{"formula": "diffusion of the Mo vacancy in bulk tetragonal MoSi2", "xc": "r2SCAN+rVV10", "remark": "the same calculation in r2SCAN missed its lab check", "migration barrier [eV]": 5.95}
{"formula": "clean (-111)-oriented monoclinic HfO₂ surface", "case": "C atom (bonded to 3 H and N; C-N 1.46 Å) of intact adsorbed Zr(NMe2)4, adsorption density 0.76 nm⁻²", "xc": "HSE06 ΔSCF on r2SCAN+rVV10 geometries", "remark": "not checked against measurements", "core-level C 1s binding-energy shift (relative to C bonded to 3 H and N in gaseous Zr(NMe2)4, a mean over 8 such atoms) [eV]": -0.02}
{"formula": "the gas-phase oxidative addition Rh(hfac)(CO) + H2O → RhH(hfac)(OH)(CO)", "case": "hfac: hexafluoroacetylacetonate", "xc": "transition-state theory with Eckart tunneling on r2SCAN-D4//ωB97X-D3(BJ)", "remark": "the same calculation in ωB97M-V missed its lab check on rates; may be far slower at low pressure", "log10 of the rate constant in cm³ molecule⁻¹ s⁻¹ (100 °C, high-pressure limit)": -11.3, "log10 of the rate constant in cm³ molecule⁻¹ s⁻¹ (200 °C, high-pressure limit)": -11.8, "log10 of the rate constant in cm³ molecule⁻¹ s⁻¹ (300 °C, high-pressure limit)": -12.1, "log10 of the rate constant in cm³ molecule⁻¹ s⁻¹ (400 °C, high-pressure limit)": -12.3}
{"formula": "α-cristobalite SiO₂(101) surface with 4.9 single silanol groups per nm²", "case": "band of the bend of OH bonded to Hf and Si (mixed with the Si-O stretch of O bonded to Hf and Si; one mode per cell) at the reacting site before the step O-HfCl(OH)2* + H2O → O-Hf(OH)3* + HCl (earlier: HfCl4 binds at O-H and loses Cl as HCl, then H2O replaces the grafted group's Cl with OH, releasing HCl (twice)), 1.6 nm² surface cell", "xc": "r2SCAN+rVV10", "remark": "such values missed their lab check in r2SCAN+rVV10", "harmonic wavenumber [cm-1]": 1012}
{"formula": "near-interface Ga vacancy, HfO₂ on (0001) GaN", "case": "3.5 Å into the GaN from interface 1 (Ga-face (0001) GaN against HfO₂), site bonded to 4 N", "xc": "hybrid DFT (HSE06)", "remark": "one site in one model; a broken-symmetry spin state", "net spin moment (charge state 0) [μB]": 1, "shortest distance across the vacancy, N-N (charge state 0) [Å]": 3.59, "largest Hirshfeld spin of one atom, on N (charge state 0) [μB]": 0.77}
{"formula": "vanadium aluminum carbide", "sg": "P6₃/mmc", "case": "chlorine trapped by the aluminum vacancy, Cl coordinated by 3 V, vacancy formation energy included, Cl referenced to Cl₂ gas and removed Al to elemental Al", "xc": "DFT (r2SCAN)", "remark": "not checked against measurements", "solution energy (without zero-point energy) [eV]": 2.50, "solution energy (with zero-point energy) [eV]": 2.54}
{"formula": "amorphous In-Ga oxide (In:Ga = 1:5)", "case": "O atom (bonded to 1 In and 2 Ga at 1.85 to 2.02 Å), defect-free, quenched sample 8", "xc": "LAK on r2SCAN geometries", "remark": "such values missed their lab check; a learned potential made the glass", "quadrupole coupling C_Q of ¹⁷O [MHz]": 5.04}
{"formula": "hexagonal lanthana", "sg": "P-3m1", "case": "Cu substitutional on La, charge -1, spin 1/2, about Cs symmetry, nucleus: La with 7 O at 2.34 to 2.94 Å, 5.01 Å from the atom with the most spin", "xc": "hybrid DFT (HSE06)", "net spin on the atom (in its Voronoi cell) [electrons]": 0.003, "net p spin on the atom (in its PAW sphere) [electrons]": 0.001, "net d spin on the atom (in its PAW sphere) [electrons]": 0.001}
{"formula": "anatase TiO2", "sg": "I41/amd", "case": "Mn on Ti's site, charge +1, spin 2, about Cs symmetry, nucleus: O with 1 Mn at 1.94 Å and 2 Ti at 2.10 to 2.32 Å, 1.94 Å from the atom with the most spin", "xc": "hybrid DFT (HSE06)", "remark": "a lower, rearranged state exists; a state with opposed spins is lower; the ground state is unsure", "principal ¹⁷O hyperfine value (smallest in size) [MHz]": 16.4, "principal ¹⁷O hyperfine value (middle in size) [MHz]": 19.7, "principal ¹⁷O hyperfine value (largest in size) [MHz]": -77.8, "core-polarization part of the isotropic ¹⁷O hyperfine coupling [MHz]": 27.7}
{"formula": "β-Si₃N₄(10-10) with NH₂ and NH coverages of 4.5 and 4.5 nm⁻²", "case": "etch step (*N)3Si(NH2) + HCl(g) → (*N)3SiCl + NH3(g) (HCl replacing NH2), cell area 1.32 nm²", "xc": "HSE06-D3(BJ)//r2SCAN+rVV10 with a CCSD(T) cluster correction", "remark": "r2SCAN+rVV10 missed its lab check on barriers; a higher saddle may lie on the way; a lower path may exist; the saddle covers only a later part of the step", "transition-state energy (relative to the separated reactants) [eV]": 0.05}
{"formula": "beta-gallium(III) oxide", "case": "F–Zn complex (F_{O}–Zn_{Ga}), charge +1, spin 1/2, on the Ga site with 4 O at a mean 1.84 Å and the O site with 3 Ga at a mean 1.91 Å, about C1 symmetry, nucleus: O with 3 Ga at 1.88 to 2.04 Å, 2.39 Å from the atom with the most spin", "xc": "DD-PBE0 on HSE06 geometries", "isotropic ¹⁷O hyperfine coupling a [MHz]": -56.9, "axial ¹⁷O hyperfine coupling b (A∥ = a + 2b) [MHz]": -44.2, "quadrupole coupling eQVzz/h of ¹⁷O [MHz]": 0.75, "net spin on the atom (in its Voronoi cell) [electrons]": 0.262}
{"formula": "dinickel silicide", "sg": "Pnma", "case": "Co diffusion via vacancies, Ni sublattice, paired with V_Ni, lattice parameters b < a < c", "xc": "DFT (r2SCAN)", "remark": "not checked against measurements; activation energies built on it missed their lab check", "migration barrier (along [010]) [eV]": 1.27, "upper bound on the migration barrier (within the (100) plane) [eV]": 1.52, "upper bound on the migration barrier (in all three dimensions) [eV]": 1.79, "top of the highest hop in which the guest moves (above the lowest guest-vacancy pair) [eV]": 1.27}